| Formula | Symmetry | System | Method | Remark | Result | measured |
|---|---|---|---|---|---|---|
| AlGaAs2 | Cm | - | r2SCAN meta-GGA | - | mean distance from Al to its 4 nearest neighbours 2.455 Å | - |
| wurtzite cadmium selenide(10-10) surface | P6_3mc | 7.5 Å thick film | PET-MAD-S 1.6 (machine-learned potential) | - | surface energy 0.32 J/m² | - |
| cubic Sn3PbSe4 | Pm-3m | - | DFT (PBE) | - | volume 28.4 Å³ per atom | - |
| SnBiSbSe4 | R3m | sheet, 2 layers | HSE06 hybrid DFT | doubtful | ionization potential 5.68 eV | - |
| trigonal Al2PAs | P3m1 | neutral missing As atom (site 2 of 2), 32-atom simulation cell | r2SCAN meta-GGA | doubtful: the moment doesn't fit the electron count, so bands are partly filled on this k-mesh | calculated widest gap near the Fermi level 0.482 eV; calculated gap between filled and empty levels 0.000 eV | - |
| CoNi3Al4 | Im-3m | Sn substituting for Al, 1 in 16 | optB88-vdW | doubtful: it includes the strain energy of another functional's geometry | substitution energy 1.82 eV | - |
| tetragonal GeS2 | I-42d | - | DFT (PBEsol) | - | calculated band gap 2.38 eV | GeS2 (amorphous): optical gap 3.15 eV |
| Zn2SSe | P3m1 | (11-20) surface, 7.9 Å film | PET-OMat-S (machine-learned potential) | - | surface energy 0.30 J/m² | - |
| C54 TiSi2 | Fddd | - | DFT (PBE) | - | density of states within about 0.2 eV of the Fermi level 0.361 states/eV per atom | - |
| rhombohedral LuY(10-10) surface | R-3m | 7.0 Å thick film | DFT (PBE) | - | work function 3.09 eV | - |
| trigonal Cd2HgS2Se | P3m1 | neutral Cd-on-Hg antisite, 24-atom simulation cell, with respect to the elemental phases | DFT (PBEsol) | doubtful: it includes the strain energy of another functional's geometry | defect formation energy -0.86 eV | - |
| monoclinic Bi3SbSe2Te4(010) surface | Cm | 8.6 Å thick film | DFT (PBE) | - | electron affinity 4.01 eV | - |